Formula & Symmetry & Theory & Result \\
\hline
Zr4C3N & Pm-3m & r2SCAN & electrons per atom (filled shells, Zr 4d) 2.6; band centre from the Fermi level (filled shells, Zr 4d) -3.74 eV; electrons per atom (filled shells, C 2p) 3.3; band centre from the Fermi level (filled shells, C 2p) -3.10 eV; electrons per atom (filled shells, N 2p) 4.2; band centre from the Fermi level (filled shells, N 2p) -4.52 eV \\
NiPt3Te8 & C2/m, No. 12 & r2SCAN+rVV10 & electrons per atom (filled shells, Ni 3d) 8.8; band centre from the Fermi level (filled shells, Ni 3d) -2.53 eV; electrons per atom (filled shells, Pt 5d) 8.8; band centre from the Fermi level (filled shells, Pt 5d) -4.26 eV; electrons per atom (filled shells, Te 5s) 1.9; band centre from the Fermi level (filled shells, Te 5s) -11.90 eV \\
Mn3Al5 & Cmmm, No. 65 & r2SCAN & electrons per atom (filled shells, Mn 3d) 5.9; band centre from the Fermi level (filled shells, Mn 3d) -2.43 eV; electrons per atom (filled shells, Al 3p) 2.4; band centre from the Fermi level (filled shells, Al 3p) -4.08 eV \\
SrSn3O4 & P-62c & r2SCAN & electrons per atom (filled shells, Sn 5s) 1.4; band centre from the valence band top (filled shells, Sn 5s) -4.69 eV; electrons per atom (filled shells, Sn 5p) 1.4; band centre from the valence band top (filled shells, Sn 5p) -3.12 eV; electrons per atom (filled shells, O 2p) 5.1; band centre from the valence band top (filled shells, O 2p) -3.50 eV \\
Y2Pd & Pnma, No. 62 & r2SCAN & electrons per atom (filled shells, Y 4d) 2.0; band centre from the Fermi level (filled shells, Y 4d) -1.57 eV; electrons per atom (filled shells, Pd 4d) 9.2; band centre from the Fermi level (filled shells, Pd 4d) -3.46 eV \\
BaTiSe2S & P4/mmm, No. 123 & r2SCAN+rVV10 & electrons per atom (filled shells, S 3p) 4.8; band centre from the Fermi level (filled shells, S 3p) -2.90 eV \\
Hf2FeAs2 & P63/mmc, No. 194 & r2SCAN & electrons per atom (filled shells, As 4p) 3.8; band centre from the Fermi level (filled shells, As 4p) -4.48 eV \\
C17H17N3O3 & P-1, No. 2 & r2SCAN+rVV10 & electrons per atom (filled shells, C 2p) 2.7; band centre from the valence band top (filled shells, C 2p) -5.26 eV; electrons per atom (filled shells, H 1s) 0.7; band centre from the valence band top (filled shells, H 1s) -5.81 eV; electrons per atom (filled shells, O 2p) 4.5; band centre from the valence band top (filled shells, O 2p) -4.30 eV \\
NiTeO4 & Imma, No. 74 & r2SCAN+U+rVV10 & electrons per atom (filled shells, O 2p) 5.0; band centre from the valence band top (filled shells, O 2p) -3.36 eV \\
YbMnSi & Pnma, No. 62 & r2SCAN & electrons per atom (filled shells, Si 3p) 3.3; band centre from the Fermi level (filled shells, Si 3p) -2.61 eV \\
RbBa2MnCl8 & P-1, No. 2 & r2SCAN+U+rVV10 & electrons per atom (filled shells, Rb 4p) 6.0; band centre from the valence band top (filled shells, Rb 4p) -8.93 eV; electrons per atom (filled shells, Ba 5p) 6.0; band centre from the valence band top (filled shells, Ba 5p) -10.89 eV; electrons per atom (filled shells, Mn 3d) 5.1; band centre from the valence band top (filled shells, Mn 3d) -3.86 eV \\
ScZr2NbZn8 & R3m, No. 160 & r2SCAN & electrons per atom (filled shells, Zn 3d) 9.9; band centre from the Fermi level (filled shells, Zn 3d) -7.38 eV \\
CrPd5As & P4/mmm, No. 123 & r2SCAN & electrons per atom (filled shells, Cr 3d) 4.8; band centre from the Fermi level (filled shells, Cr 3d) -1.61 eV; electrons per atom (filled shells, Pd 4d) 9.3; band centre from the Fermi level (filled shells, Pd 4d) -3.04 eV; electrons per atom (filled shells, As 4s) 1.6; band centre from the Fermi level (filled shells, As 4s) -12.30 eV \\
FeCoPd2 & Cm, No. 8 & r2SCAN & electrons per atom (filled shells, Fe 3d) 6.5; band centre from the Fermi level (filled shells, Fe 3d) -3.50 eV; electrons per atom (filled shells, Co 3d) 7.7; band centre from the Fermi level (filled shells, Co 3d) -2.77 eV; electrons per atom (filled shells, Pd 4d) 9.3; band centre from the Fermi level (filled shells, Pd 4d) -3.33 eV \\
CsNaZnTe2 & C2/c, No. 15 & r2SCAN+rVV10 & electrons per atom (filled shells, Te 5p) 5.2; band centre from the valence band top (filled shells, Te 5p) -1.45 eV \\
Bi2InSe4 & R-3m, No. 166 & r2SCAN+rVV10 & electrons per atom (filled shells, Bi 6s) 2.0; band centre from the Fermi level (filled shells, Bi 6s) -11.24 eV; electrons per atom (filled shells, Bi 6p) 2.4; electrons per atom (filled shells, In 5s) 1.3; band centre from the Fermi level (filled shells, In 5s) -4.97 eV; electrons per atom (filled shells, In 5p) 1.4 \\
Tl3Sr2PaSe6 & C2/m, No. 12 & r2SCAN+rVV10 & electrons per atom (filled shells, Se 4p) 4.7; band centre from the valence band top (filled shells, Se 4p) -1.79 eV \\
Lu3NiRh2 & P4/mmm, No. 123 & r2SCAN & electrons per atom (filled shells, Lu 5d) 2.1; band centre from the Fermi level (filled shells, Lu 5d) -2.68 eV; electrons per atom (filled shells, Lu 4f) 14; band centre from the Fermi level (filled shells, Lu 4f) -4.62 eV; electrons per atom (filled shells, Ni 3d) 8.9; band centre from the Fermi level (filled shells, Ni 3d) -1.93 eV \\
Ba2Ag3AuSb4 & P-4m2 & r2SCAN+rVV10 & electrons per atom (filled shells, Sb 5s) 1.8; band centre from the Fermi level (filled shells, Sb 5s) -9.37 eV; electrons per atom (filled shells, Sb 5p) 4.0; band centre from the Fermi level (filled shells, Sb 5p) -2.81 eV \\
MgSc6Te8 & Fm-3m, No. 225 & r2SCAN+rVV10 & electrons per atom (filled shells, Sc 3d) 1.9; band centre from the Fermi level (filled shells, Sc 3d) -3.05 eV; electrons per atom (filled shells, Te 5s) 1.7; band centre from the Fermi level (filled shells, Te 5s) -12.43 eV; electrons per atom (filled shells, Te 5p) 4.8; band centre from the Fermi level (filled shells, Te 5p) -4.08 eV \\
YPt3Ga6 & P21/m, No. 11 & r2SCAN & electrons per atom (filled shells, Y 4d) 2.1; band centre from the Fermi level (filled shells, Y 4d) -2.61 eV; electrons per atom (filled shells, Pt 5d) 8.9; band centre from the Fermi level (filled shells, Pt 5d) -3.98 eV; electrons per atom (filled shells, Ga 4s) 1.1; band centre from the Fermi level (filled shells, Ga 4s) -7.04 eV \\
C14 Laves phase Mg2Cu3Si & - & r2SCAN & electrons per atom (filled shells, Cu 3d) 9.8; band centre from the Fermi level (filled shells, Cu 3d) -3.67 eV; electrons per atom (filled shells, Si 3p) 3.9; band centre from the Fermi level (filled shells, Si 3p) -3.87 eV \\
Ba2CuGe3 & Fmmm & r2SCAN & electrons per atom (filled shells, Ba 5p) 6.0; band centre from the Fermi level (filled shells, Ba 5p) -13.71 eV; electrons per atom (filled shells, Cu 3d) 9.8; band centre from the Fermi level (filled shells, Cu 3d) -3.06 eV; electrons per atom (filled shells, Ge 4s) 1.5; band centre from the Fermi level (filled shells, Ge 4s) -8.44 eV \\
Pd2Pt3Cu2 & C2/m, No. 12 & r2SCAN & electrons per atom (filled shells, Pd 4d) 9.4; band centre from the Fermi level (filled shells, Pd 4d) -2.45 eV; electrons per atom (filled shells, Pt 5d) 9.0; band centre from the Fermi level (filled shells, Pt 5d) -3.30 eV; electrons per atom (filled shells, Cu 3d) 9.8; band centre from the Fermi level (filled shells, Cu 3d) -2.24 eV \\